Calculated properties

The (11-20) surface of LuAuSi in P-6m2 (8.5 Å film) was studied in DFT (r2SCAN), where its average distance from each atom to its closest neighbor equals 2.611 Å, its film thickness (nucleus to nucleus) equals 6.498 Å and its shortest interatomic distance equals 2.463 Å.

Zn on the Ga site (site 2 of 3) in Ca2PtPd3Ga4 in C222, no. 21 (1 in every 12 substituted) was studied in hybrid DFT (HSE06), where its substitutional energy equals 0.27 eV.

A (1 1 0)-oriented surface of Zn2ZrGe2 in Cmcm, no. 63 (11.2 Å thick film) was studied in DFT (r2SCAN), where its D(E) averaged from about 0.2 eV below to about 0.2 eV above EF equals 0.368 states/eV per atom.

Within DFT-PBEsol, a (1 0 0)-oriented surface of Y2ScRh3 in Cmmm, no. 65 (9.4 Å thick film) is found to have an E_vac − EF of 3.76 eV.

KAgZrF6 in P312, no. 149 was studied in PBEsol0, where its single-crystal elastic constant C13 equals 15.61 GPa, its single-crystal elastic constant C33 equals 19.37 GPa, its single-crystal elastic constant C44 equals 10.58 GPa and its ν_VRH equals 0.333.

Within DFT (r2SCAN), Au on the Si site in SiN2 in Pa-3, no. 205 (1 in every 8 substituted) is found to have an a of 4.522 Å, a mean dopant–neighbour distance over the 6 closest atoms of 2.083 Å and a per-atom volume change ΔV/V0 of 5.579 %.

A neutral Se vacancy (site 2 of 4) in MoVPt2Se8 in P2 (24-atom cell) was studied in rVV10, where its net spin magnetisation per cell equals 0.000 Bohr magnetons and its largest local magnetic moment (spin contribution) equals 0.000 Bohr magnetons.

A (110)-oriented film of CoGaGe (thickness ≈ 10 Å, indices referred to the ordered cell, Mn substituted for the outermost Co) was studied in DFT (r2SCAN), where its total magnetic moment per atom equals 0.46 Bohr magnetons per atom.

Within DFT (r2SCAN), a (1 1 0)-oriented surface of LiScPdGe in F-43m, no. 216 (4.4 Å thick film) is found to have an average distance from each atom to its closest neighbor of 2.565 Å, a film thickness (nucleus to nucleus) of 4.651 Å and a shortest interatomic distance of 2.485 Å.

Ca on the Mg site in MgYSn2 in P4/mmm, no. 123 (1 in every 8 substituted) was studied in r2SCAN+SOC, where its D(E) averaged from about 0.4 eV below to about 0.4 eV above EF equals 0.460 states/eV per atom.

The (101) surface of Pb2SeTe in I41/amd (11.2 Å film) was studied in HISS, where its ionisation energy equals 4.90 eV.

Ni on the Al site in PdAl in P213, no. 198 (1 in every 16 substituted) was studied in DFT (r2SCAN), where its a equals 4.856 Å, its mean dopant–neighbour distance over the 7 closest atoms equals 2.639 Å and its per-atom volume change ΔV/V0 equals -0.534 %.

Mg2Ag2Ga2Se5I in Cm, no. 8 (middle one of the dopant pairs) was studied in hybrid DFT (HSE06) (remark: doubtful: it includes the strain energy of another functional's geometry), where its pair interaction energy E_int (negative values indicate attraction) equals -0.658 eV.

Within DFT (r2SCAN), Pt5Ni7 in C2/m, no. 12 is found to have a compression modulus of 221 GPa.

Within hybrid DFT (HSE06), the (110) surface of Ru2CoCuAl2 in P4/mmm (8.2 Å film) is found to have an E_vac − EF of 4.68 eV.

BaPb2PdO4 in I4/mmm, no. 139 was studied in hybrid DFT (HSE06) (remark: doubtful: it includes the strain energy of another functional's geometry), where its formation energy from the elements equals -1.12 eV/atom.